We ran CCSD(T)//ωB97X-D3(BJ) on gaseous TiI2 (name: titanium diiodide) (remark: not checked against measurements) and found that its IE_ad is 7.79 eV.

When Ru(chd)(CO)3 adsorbed on Al-terminated RuAl(100) precovered with 14.9 Al per nm² (1.61 nm² cell, chd: 1,3-cyclohexadiene) is calculated with optB88-vdW//rev-vdW-DF2 (remark: the same calculation in rev-vdW-DF2 missed its lab check on clean surfaces; the surface itself rearranges; the layer is metastable), the adsorbate binding energy (negative = attractive) is -1.22 eV.

When gaseous CoCl(CO) (name: carbonylchlorocobalt) is calculated with ωB97M-V//ωB97X-D3(BJ) (remark: spin-contaminated), the ΔE$_{relax}$ (anion, neutral geometry → anion geometry) is -0.25 eV.

When interstitial H in amorphous Ga-Zn oxide (Ga:Zn = 1:1) (162-atom sample no. 5) is calculated with r2SCAN + transition-state theory (remark: a learned potential made the glass; the activation energy is too high, to judge by measurements), the log₁₀(D / cm² s⁻¹) at 100 °C for E$_F$ = E$_{CBM}$, including trapping at q = -1 is -15.0, the log₁₀(D / cm² s⁻¹) at 200 °C for E$_F$ = E$_{CBM}$, including trapping at q = -1 is -12.3, the log₁₀(D / cm² s⁻¹) at 300 °C for E$_F$ = E$_{CBM}$, including trapping at q = -1 is -10.5 and the log₁₀(D / cm² s⁻¹) at 400 °C for E$_F$ = E$_{CBM}$, including trapping at q = -1 is -9.3.